Simulation summary

PBE+D3 run on PbGeCS (P3m1), -0.5% biaxial strain in the (0001) plane finished: strain energy per atom = 0.733 meV per atom, mean in-plane stress σ∥ (positive = tensile) = -1.159 GPa
PET-MAD-S 1.6 (machine-learned potential) run on ordered Ga₀.₅Al₁.₅O₃ (R3), +2% uniaxial strain along [0001] finished: strain energy per atom = 4.352 meV per atom, stress along the uniaxial loading direction (positive for tension) = 7.826 GPa
r2SCAN run on 51R-SiC (R3m), +1% biaxial strain in the (0001) plane finished: strain energy per atom = 3.869 meV per atom, mean in-plane stress σ∥ (positive = tensile) = 5.996 GPa
PW91 run on AlO₃Y (R3̄c), +1% biaxial strain in the (0001) plane finished: strain energy per atom = 2.927 meV per atom, mean in-plane stress σ∥ (positive = tensile) = 4.619 GPa
LDA run on ordered Sn₀.₂₅Si₀.₂₅Ge₀.₅ (P4̄m2), -1% biaxial strain in the (001) plane finished: strain energy per atom = 1.797 meV per atom, mean in-plane stress σ∥ (positive = tensile) = -1.203 GPa
PET-OMAD-S (machine-learned potential) run on ordered ZnS₀.₅Te₀.₅ (R3m), +1.6% biaxial strain in the (0001) plane, other dimensions held finished: strain energy per atom = 4.883 meV per atom, mean in-plane stress σ∥ (positive = tensile) = 2.062 GPa
PET-OMat-S (machine-learned potential) run on ordered Ta₀.₅Nb₀.₅Co₃ (P6̄m2), +1.5% uniaxial strain along [11-20], other dimensions held finished: strain energy per atom = 2.885 meV per atom, stress along the uniaxial loading direction (positive for tension) = 5.074 GPa
PBE run on ordered Sn₀.₁₂₅Si₀.₈₇₅ (P4̄3m), -1% biaxial strain in the (001) plane finished: strain energy per atom = 2.053 meV per atom, mean in-plane stress σ∥ (positive = tensile) = -1.498 GPa
PBEsol run on AlO₆Sr₂Ta (P4/mmm), -1% biaxial strain in the (001) plane finished: strain energy per atom = 3.367 meV per atom, mean in-plane stress σ∥ (positive = tensile) = -4.302 GPa
PET-MAD-S 1.6 (machine-learned potential) run on AlGaIn₂N₄ (Pm), -1% uniaxial strain along [001] finished: strain energy per atom = 0.834 meV per atom, stress along the uniaxial loading direction (positive for tension) = -2.076 GPa
PET-OMAD-S (machine-learned potential) run on AlO₄ScZn (R3m), +1% biaxial strain in the (0001) plane finished: strain energy per atom = 1.980 meV per atom, mean in-plane stress σ∥ (positive = tensile) = 2.883 GPa
PET-OMat-S (machine-learned potential) run on zinc-blende BP (F-43m), -3% uniaxial strain along [111] finished: strain energy per atom = 13.02 meV per atom, stress along the uniaxial loading direction (positive for tension) = -11.91 GPa
PET-OMAD-S (machine-learned potential) run on B₈Re₃W (Imm2), +1.2% biaxial strain in the (001) plane finished: strain energy per atom = 6.364 meV per atom, mean in-plane stress σ∥ (positive = tensile) = 9.143 GPa
SevenNet-l3i5 (machine-learned potential) run on C₃InNb₄ (P6₃/mmc), -1.6% uniaxial strain along [0001] finished: strain energy per atom = 3.146 meV per atom, stress along the uniaxial loading direction (positive for tension) = -4.617 GPa
WC run on AlLiS₂ (P3m1), -1.5% biaxial strain in the (0001) plane finished: strain energy per atom = 3.368 meV per atom, mean in-plane stress σ∥ (positive = tensile) = -1.688 GPa
PBE+D3(BJ) run on inverse perovskite Ba₃OPb, -2.4% biaxial strain in the (001) plane finished: strain energy per atom = 10.66 meV per atom, mean in-plane stress σ∥ (positive = tensile) = -2.228 GPa
PBEsol run on Pb3Cd2Se5 (C2/m), -2% biaxial strain in the (001) plane finished: strain energy per atom = 7.551 meV per atom, mean in-plane stress σ∥ (positive = tensile) = -2.316 GPa
PET-MAD-S 1.6+D3(BJ) (machine-learned potential) run on RuO4 (P-43n), +1.2% biaxial strain in the (111) plane finished: strain energy per atom = 0.141 meV per atom, mean in-plane stress σ∥ (positive = tensile) = 0.157 GPa
PBEsol run on O₇Sc₂Ti₂ (C2/m), +0.75% uniaxial strain along [100] finished: strain energy per atom = 0.382 meV per atom, stress along the uniaxial loading direction (positive for tension) = 1.315 GPa
PBE run on InGaO3 (R32), +3% shear strain between [0001] and [1-100] finished: strain energy per atom = 1.901 meV per atom, τ_shear = 1.783 GPa
PBE+D3(BJ) run on Cd₂HgS₂Se (P3m1), +1.6% biaxial strain in the (0001) plane finished: strain energy per atom = 3.513 meV per atom, mean in-plane stress σ∥ (positive = tensile) = 1.303 GPa
PET-MAD-S 1.6 (machine-learned potential) run on ordered TiSi₀.₅Ge₀.₅ (C2/m), +1.2% biaxial strain in the (001) plane finished: strain energy per atom = 2.348 meV per atom, mean in-plane stress σ∥ (positive = tensile) = 2.001 GPa
PET-OMat-S (machine-learned potential) run on Au₂LaMn (P4/mmm), +2% biaxial strain in the (001) plane, other dimensions held finished: strain energy per atom = 7.465 meV per atom, mean in-plane stress σ∥ (positive = tensile) = 2.668 GPa
PET-MAD-S 1.6 (machine-learned potential) run on As₄Ru (P2₁/c), +2% biaxial strain in the (100) plane, other dimensions held finished: strain energy per atom = 13.17 meV per atom, mean in-plane stress σ∥ (positive = tensile) = 5.259 GPa
PET-OMAD-S+D3(BJ) (machine-learned potential) run on MgO₃Zn₂ (Cmc2₁), +2% biaxial strain in the (010) plane, other dimensions held finished: strain energy per atom = 8.552 meV per atom, mean in-plane stress σ∥ (positive = tensile) = 5.693 GPa
PET-OMat-S (machine-learned potential) run on As₂Ga₂In₂PSb (Pmm2), +1.6% uniaxial strain along [001], other dimensions held finished: strain energy per atom = 1.672 meV per atom, stress along the uniaxial loading direction (positive for tension) = 1.222 GPa
PBEsol run on O₈PbSiZr₂ (I4̄m2), +2.4% uniaxial strain along [001], other dimensions held finished: strain energy per atom = 8.415 meV per atom, stress along the uniaxial loading direction (positive for tension) = 8.929 GPa
MACE-MPA-0 (machine-learned potential) run on MgZnO2 (P3m1), -1% biaxial strain in the (0001) plane finished: strain energy per atom = 1.611 meV per atom, mean in-plane stress σ∥ (positive = tensile) = -2.166 GPa
PET-OMAD-S (machine-learned potential) run on IrNiSi₂ (Pmn2₁), +1.5% biaxial strain in the (001) plane finished: strain energy per atom = 5.621 meV per atom, mean in-plane stress σ∥ (positive = tensile) = 4.473 GPa
GFN1-xTB (tight binding) run on Al₃As₂Ga₂P₃ (R3m), +2.25% uniaxial strain along [0001], other dimensions held finished: strain energy per atom = 4.220 meV per atom, stress along the uniaxial loading direction (positive for tension) = 2.680 GPa
PET-OMat-S (machine-learned potential) run on Ga₃In₃O₁₂W (R3), +2% biaxial strain in the (0001) plane finished: strain energy per atom = 4.405 meV per atom, mean in-plane stress σ∥ (positive = tensile) = 2.695 GPa
PET-MAD-S 1.6 (machine-learned potential) run on F₄NaSc (R3̄m), +2.4% uniaxial strain along [0001], other dimensions held finished: strain energy per atom = 1.890 meV per atom, stress along the uniaxial loading direction (positive for tension) = 2.044 GPa